Computed values

formula, space group, case, theory, remark, result
CoAg2AuIn2, "P3m1, No. 156", -, MS-PBEl, -, magnetization M 0.31 μ_B/atom
MnCoPtAl, "F-43m, No. 216", -0.5% biaxial strain in the (110) plane, SevenNet-l3i5 (machine-learned potential), -, ΔE vs. the undeformed cell 0.440 meV per atom; mean in-plane stress (negative in compression) -1.058 GPa
vanadium(IV) selenide (VSe2), "P6_3mc, No. 186", -, rev-vdW-DF2, -, "density 5.875 g/cm3; ⟨dNN⟩ 2.490 Å; unit-cell parameter a 3.332 Å; unit-cell parameter c 24.56 Å; ⟨dNN⟩ (V site, 6-fold coordination) 2.492 Å"
B2PAs, "R3m, No. 160", -1.2% biaxial strain in the (10-10) plane, GLLB-SC, -, CBM effective mass 0.30 m0
RuAg2O2F4, "C2/m, No. 12", -, r2SCAN, -, E_onset (α = 10 μm⁻¹) 1.124 eV; R(589 nm) 45.90 %; real refractive index (589 nm) 2.023; k at 589 nm 2.412; real refractive index (193 nm) 1.820; k at 193 nm 0.775
HfInS2, "R-3m, No. 166", -, LDA, -, average DOS within approximately ±0.2 eV of the Fermi level 0.424 states/eV per atom; mean magnitude of the group velocity on the Fermi surface 5.969 10⁵ m/s
Au6Cu2Zn, "Fmmm, No. 69", -, PET-OMat-S (machine-learned potential), without LO-TO splitting, maximum zone-center phonon frequency (no LO-TO splitting) 179 1/cm
PbCdF4, "P4/mmm, No. 123", at 20 GPa, HSE06, -, unit-cell parameter a 3.757 Å; unit-cell parameter c 5.549 Å; density 8.389 g/cm3; ⟨dNN⟩ 2.290 Å; shortest bond length from F to its first coordination sphere 2.267 Å; maximum first-shell F–neighbour separation r_max 2.656 Å
OsHBr2Cl4, C2/m, "-3% biaxial strain in the (100) plane, other dimensions held", r2SCAN+D3(BJ), -, maximum spin magnetic moment on a single atom 1.987 μB; ΔE vs. the undeformed cell 6.163 meV per atom; mean in-plane stress (negative in compression) -1.341 GPa
Co7Ni, "I4/mmm, No. 139", -, PBEsol+DMFT, -, maximum PM-phase persistent d-shell moment 1.288 μB; instantaneous d-shell moment (maximum over sites) 1.754 μB; mass enhancement m*/m 3.982
CdGe2Br6, "C2/m, No. 12", -, r2SCAN+rVV10, doubtful: two programs disagree under rev-vdW-DF2, unit-cell parameter a 17.13 Å
Hf6CrOsRu4, "Immm, No. 71", -, PET-OMat-S (machine-learned potential), -, formation enthalpy -0.63 eV/atom